First-principles data

Crystal  Space group  Theory  Remark  Result
Ag$_{2}$GaCrSe$_{4}$  #5  r2SCAN+rVV10  -  largest atomic moment 2.89 μB; magnetisation 0.18 T; size of the spin polarisation at Fermi level 100 %; lead of parallel spins over the best other order 19 meV per magnetic atom
CsTi2As2O  Amm2  r2SCAN  the magnetic order is undecided  largest atomic moment 0.18 μB; magnetisation 0.04 T; size of the spin polarisation at Fermi level 39 %; lead of parallel spins over the best other order 0.0 meV per magnetic atom
Ti$_{2}$IrO$_{6}$  #136  PBEsol  -  largest atomic moment 0.14 μB; magnetisation 0.04 T; size of the spin polarisation at Fermi level 3 %
TiV$_{2}$Au$_{2}$C$_{2}$  #166  r2SCAN  -  largest atomic moment 0.48 μB; magnetisation 0.00 T; size of the spin polarisation at Fermi level 0.00 %; lead of parallel spins over the best other order -8 meV per magnetic atom
Ni$_{11}$Pt$_{20}$Cu$_{4}$Au$_{4}$Zn$_{3}$  #65  r2SCAN  the magnetic order is undecided  largest atomic moment 1.10 μB; magnetisation 0.31 T; size of the spin polarisation at Fermi level 51 %; lead of parallel spins over the best other order 0.0 meV per magnetic atom
CsBa7Hf8N16  Amm2  r2SCAN  the magnetic order is undecided  largest atomic moment 0.10 μB; magnetisation 0.01 T; size of the spin polarisation at Fermi level 29 %
Ba$_{7}$Fe$_{8}$CrAs$_{16}$O$_{44}$  #6  r2SCAN+U  the magnetic order is undecided  largest atomic moment 3.73 μB; magnetisation 0.04 T; lead of parallel spins over the best other order -171 meV per magnetic atom
CaCu3V4O12  Im-3  r2SCAN  -  largest atomic moment 0.68 μB; magnetisation 0.06 T; size of the spin polarisation at Fermi level 100 %